{"compound": "InGaZnO4 (indium gallium zinc oxide)", "space_group": "P2/m", "system": "In vacancy defect, cation-ordered structure, lowest-energy configuration for each charge state", "method": "hybrid DFT (HSE06)", "remark": "the supercell may bias an open shell's anisotropy; a charge isn't stable at this strain; not checked against measurements", "Fermi level above EV at which the stable charge state changes between -2 and -3, with -2% biaxial strain in the (001) plane [eV]": 1.542}
{"compound": "amorphous SiO2 with 4.1×10¹⁴ OH/cm²", "system": "reaction [C2H2O2]H* + RuO4 → [C2H2O2]ORuO2(OH)* at a full inhibitor layer of acetic acid (bound by AcOH + OH* → C2H3O2* + H2O; 3.4 per nm²), less one molecule per cell,, surface cell area 1.45 nm²", "method": "HSE06-D3(BJ)//r2SCAN+rVV10", "remark": "not checked against measurements; its electronic state is in doubt; one patch of a glass that a learned potential made; the slab has a lower form", "TS energy relative to separated reactants [eV]": 0.82, "activation barrier from the adsorbed state [eV]": 1.36}
{"compound": "diamond cubic Si", "space_group": "Fd-3m", "system": "Sn on Si's site next to Zn on Si's site, charge -1, spin 1/2, about C3v symmetry, nucleus: Si with 4 Si at 2.35 to 2.36 Å, 5.99 Å from the atom with the most spin, mean of 3 alike", "method": "r2SCAN on HSE06 geometries", "remark": "the isotropic part lacks core polarization", "isotropic ²⁹Si hyperfine parameter A_iso [MHz]": -9.63, "anisotropic ²⁹Si hyperfine constant b (A∥ = a + 2b) [MHz]": -1.75}